First-principles data

Formula	Case	Method	Remark	Result
free-standing (100) slab of antipolar orthorhombic (Pbca) Hf₀.₅Zr₀.₅O₂ with 6 cation layers	indexed on a 10.0 × 5.2 × 5.1 Å cell, Hf and Zr in alternate planes, with 1 × (O added as a peroxide) on each face per 27 Å² cell	LDA on r2SCAN+rVV10 geometries	not checked against measurements; the bare film is only metastable	adsorption energy per O atom as peroxide, relative to the bare film and O₂ (negative if favorable) -0.025 eV
freestanding HfO₂ membrane with (001) faces and 2 cation layers, derived from the monoclinic P21/c polymorph	with 2 × (O replaced by 2 F) on each face per 26 Å² cell	r2SCAN on r2SCAN+rVV10 geometries	not checked against measurements; the bare film is only metastable	surface reaction energy for HF on the bare film, per O swapped for 2 F with H₂O eliminated (negative if downhill) -2.570 eV
free-standing (100) slab of antipolar orthorhombic (Pbca) ZrO₂ with 6 cation layers	indexed on a 10.1 × 5.3 × 5.1 Å cell, with 1 × (3 O replaced by 2 N) on each face per 27 Å² cell	one-shot HSE06 on r2SCAN+rVV10 orbitals and geometries	not checked against measurements; the bare film is only metastable	formation energy from the clean slab per 2 N substituted for 3 O (NH₃ consumed, H₂O released, negative if exothermic) 4.492 eV; ΔIP vs. bare film (bulk VBM reference, mean of both surfaces) -1.64 eV